DFT results

Crystal & Symmetry & System & Theory & Remark & Result \\
\hline
Au$_{5}$Ag$_{6}$Cu & Immm & (001) surface plane, 18.1 Å thick & rev-vdW-DF2 & doubtful: it includes the strain energy of another functional's geometry & specific surface energy 1.16 J/m2 \\
KInI3 & R3 & - & HISS+SOC & - & mean atomic volume 45.2 Å^3/atom \\
Ta$_{2}$WMn & Pmma & (001) surface plane, 8.8 Å thick & DFT-PBEsol & - & computed E$_{g}$ 0.00 eV \\
SnSeO5 & C2/c & - & hybrid DFT (HSE06) & - & mean atomic volume 14.5 Å^3/atom \\
TiGe2 & P6222 & (0001) surface, 11.3 Å film & hybrid DFT (HSE06) & doubtful: it includes the strain energy of another functional's geometry & specific surface energy 1.73 J/m2 \\
BaRhIrSn$_{2}$ & P4/nmm & - & vdW-DF-cx & doubtful: it includes the strain energy of another functional's geometry & formation energy from the elements -0.51 eV per atom \\
Fe$_{2}$Pd$_{3}$Au & P4/mmm & - & DFT-PBEsol & - & S-wave velocity of the polycrystalline material 2.347 km/s; Debye temperature derived from elastic moduli 325.1 K \\
MgAl$_{2}$SnO$_{6}$ & R3 & - & MACE-MPA-0 (machine-learned potential) & - & C$_{44}$ 83.68 GPa; frequency of the highest optical mode at Γ in the computed cell 674.3 1/cm; Poisson's ratio ν$_{H}$ in the Hill approximation 0.273; longitudinal wave velocity of the polycrystalline aggregate 7.939 km/s; S-wave velocity of the polycrystalline material 4.433 km/s; Debye temperature derived from elastic moduli 680.3 K \\
Ni$_{6}$Ag$_{2}$SnPb$_{11}$ & Pm & - & SevenNet-0 (machine-learned potential) & - & formation energy from the elements 0.04 eV per atom \\
BaSrTiMnSe$_{6}$ & P3m1 & - & LAK & - & mean atomic volume 26.8 Å^3/atom \\
Ag$_{2}$Cu$_{4}$Al & R3m & - & PET-OMat-S (machine-learned potential) & - & mean atomic volume 14.2 Å^3/atom \\
LaPd$_{6}$In & P4/mmm & $\mathrm{Hg_{In}}$ center, on 1 of 4 sublattice sites & optB88-vdW & - & computed E$_{LUMO}$ − E$_{HOMO}$ 0.000 eV \\
Mg$_{3}$ZrIr$_{4}$ & P4/mmm & $\mathrm{Ru_{Ir}}$ center, on 1 of 16 sublattice sites & PET-OMat-S (machine-learned potential) & - & substitution energy E$_{sub}$ 1.03 eV \\
KNi$_{2}$Se$_{2}$ & I4/mmm & - & DFT (r2SCAN) & - & average DOS within approximately ±0.4 eV of the Fermi level 1.077 states/eV per atom \\
MgB4 & Pnma & Pb substituting for B (4-fold site), 1 in 32 & DFT-PBEsol & - & substitution energy E$_{sub}$ 6.00 eV \\
Ti$_{2}$GaN & - & (11$\bar{2}$0)-oriented slab, thickness t ≈ 9 Å (ordered-cell indices), Hf substitution at the outermost Ti sites & hybrid DFT (HSE06) & - & average DOS within approximately ±0.2 eV of the Fermi level 0.375 states/eV per atom; spin polarisation near the Fermi level 1.76 %; maximum site-projected spin moment 0.080 μB \\